r²SCAN+D3(BJ) run on ordered In0.5Ga0.5Se in P3m1, 2D form, 4 monolayers finished: orientationally averaged effective hole mass (harmonic average) = 1.485 mₑ
PBE+D3(BJ) run on HfSn2S4Se2 in Cm finished: orientationally averaged effective hole mass (harmonic average) = 0.521 mₑ
PW91 run on ScInAl2O6 in R3 (remark: doubtful) finished: orientationally averaged effective hole mass (harmonic average) = 4.546 mₑ
GLLB-SC run on Ga6P5As in C2 finished: orientationally averaged effective hole mass (harmonic average) = 0.210 mₑ
DFT (PBE) run on ordered Hf0.75Zr0.25O2 in Immm finished: orientationally averaged effective hole mass (harmonic average) = 2.012 mₑ, isotropic shear modulus μ (Hill approximation) = 101.0 GPa, VRH Young's modulus = 260.9 GPa, νH = 0.292, longitudinal wave velocity of the polycrystalline aggregate = 6.485 km s⁻¹
GLLB-SC run on CdSiCl6 in R3 (remark: doubtful) finished: orientationally averaged effective hole mass (harmonic average) = 3.229 mₑ
PBE+D3 run on InAlS3 in R32 finished: orientationally averaged effective hole mass (harmonic average) = 0.676 mₑ
r2SCAN meta-GGA run on SnSi2Ge3 in Pmn21 (remark: doubtful: the gap is so narrow that the bands may be inverted) finished: orientationally averaged effective hole mass (harmonic average) = 0.205 mₑ
GFN1-xTB (tight binding) run on Ag5Cl3IBr in Imm2 (remark: doubtful) finished: orientationally averaged effective hole mass (harmonic average) = 0.934 mₑ
r²SCAN+rVV10 run on r-boron nitride, 2D form, 4 monolayers finished: orientationally averaged effective hole mass (harmonic average) = 1.148 mₑ
DFT (PBEsol) run on ordered MgCl1.5Br0.5 in P-6m2 (remark: doubtful) finished: orientationally averaged effective hole mass (harmonic average) = 2.941 mₑ
DFT (PBE) run on Sc4PdPt3Sb4 in P-43m finished: orientationally averaged effective hole mass (harmonic average) = 0.269 mₑ
DFT-LDA run on Ga2Al3As2P3 in Cm finished: orientationally averaged effective hole mass (harmonic average) = 0.349 mₑ
revPBE run on ScGaO3 in R32 (remark: doubtful) finished: orientationally averaged effective hole mass (harmonic average) = 1.469 mₑ
DFT (PBEsol) run on La2AlGaO6 in R-3 (remark: doubtful) finished: orientationally averaged effective hole mass (harmonic average) = 1.605 mₑ
DFT (PBEsol) run on SnSiO4 in C2221 (remark: doubtful) finished: orientationally averaged effective hole mass (harmonic average) = 3.865 mₑ, νH = -0.036
RPBE run on In2AlP2As in P3m1 finished: orientationally averaged effective hole mass (harmonic average) = 0.186 mₑ
DFT (PBE) run on AlIn7P6As2 in C2 finished: orientationally averaged effective hole mass (harmonic average) = 0.100 mₑ, isotropic shear modulus μ (Hill approximation) = 31.15 GPa, VRH Young's modulus = 79.48 GPa, largest normal-mode wavenumber at the simulation cell's Brillouin-zone center = 385.4 cm^-1, energy of mixing ΔE_mix (reference states: In4P3As and Al4P3As, both in space group I212121) = 3.303 meV per atom
DFT (PBE) run on SnSb2Se2Te2, 2D form (remark: doubtful) finished: orientationally averaged effective hole mass (harmonic average) = 0.430 mₑ
r²SCAN+rVV10 run on ordered Mg0.5Zn0.5I2 in P2/m finished: orientationally averaged effective hole mass (harmonic average) = 0.699 mₑ
r2SCAN meta-GGA run on KTlAg6Se4 in Cm (remark: doubtful) finished: orientationally averaged effective hole mass (harmonic average) = 0.478 mₑ
r2SCAN meta-GGA run on Sn2PtSSe5 in Cm finished: orientationally averaged effective hole mass (harmonic average) = 0.416 mₑ
r²SCAN+D3(BJ)-ATM run on GaI3O9 in P63 (remark: doubtful) finished: orientationally averaged effective hole mass (harmonic average) = 4.495 mₑ
DFT (PBEsol) run on InGaAlAs3 in Imm2 finished: orientationally averaged effective hole mass (harmonic average) = 0.085 mₑ, isotropic shear modulus μ (Hill approximation) = 35.07 GPa, VRH Young's modulus = 89.22 GPa
GLLB-SC run on Sc2Ge2S5 in P-3m1 finished: orientationally averaged effective hole mass (harmonic average) = 0.456 mₑ
r2SCAN meta-GGA run on cuprous iodide in P3m1, 2D form, 1-layer slab finished: orientationally averaged effective hole mass (harmonic average) = 0.591 mₑ
DFT-LDA run on GeBi2Te4 in R3m (remark: doubtful: the gap is so narrow that the bands may be inverted) finished: orientationally averaged effective hole mass (harmonic average) = 0.192 mₑ
DFT-LDA run on Rb2TeBr3Cl3 in Fmm2 finished: orientationally averaged effective hole mass (harmonic average) = 1.121 mₑ, largest normal-mode wavenumber at the simulation cell's Brillouin-zone center = 270.0 cm^-1
DFT (PBE) run on tetragonal SrHfO3 in I4/mcm (remark: doubtful) finished: orientationally averaged effective hole mass (harmonic average) = 2.028 mₑ
PBEsol+D3 run on indium(II) selenide in R3m, 2D form, 1-layer slab finished: orientationally averaged effective hole mass (harmonic average) = 3.751 mₑ
r2SCAN meta-GGA run on Mg2CdHg2S2Te3 in Cm finished: orientationally averaged effective hole mass (harmonic average) = 0.474 mₑ
DFT (PBEsol) run on Mg2Cd2HgSSe4 in Pm finished: orientationally averaged effective hole mass (harmonic average) = 0.203 mₑ, energy of mixing ΔE_mix (reference states: Cd4HgSSe4 and Mg4HgSSe4, both in space group R3m) = 0.551 meV per atom